Simulation summary

A neutral Li(i) center in SnSi4C5 [R3m] (cell size N_atoms = 30) was studied in r2SCAN (remark: doubtful: the moment doesn't fit the electron count, so bands are partly filled on this k-mesh), where its total magnetization of the cell equals 0.599 Bohr magnetons and its largest local magnetic moment (spin contribution) equals 0.015 Bohr magnetons.

Hg8CdZnS10 [C222] was studied in PET-MAD-S 1.6+D3(BJ) (machine-learned potential), where its Hill-averaged shear modulus GH equals 12.93 GPa, its Young's modulus E in the Hill approximation equals 36.15 GPa, its maximum zone-centre phonon frequency ω_max of the modelled cell equals 297.7 cm-1 and its excess enthalpy over a mechanical mixture of I-4m2 CdHg4S5 and I-4m2 ZnHg4S5 equals -2.428 meV atom⁻¹.

A Sb(Bi) center in anti-ThCr2Si2-type BiLa2O2 (sublattice concentration 1/5) was studied in r2SCAN, where its lattice parameter along the a axis equals 4.069 angstrom, its unit cell dimension c equals 14.18 angstrom, its mean dopant–neighbour distance over the 20 closest atoms equals 3.934 angstrom and its change in cell volume per atom equals -0.480 %.

A neutral Cu(Zn) center in ZnCuBe4 [F-43m] (cell size N_atoms = 48) was studied in PBEsol (remark: doubtful), where its density of states N(E) averaged over approximately EF ± 0.4 eV equals 0.145 states/eV per atom.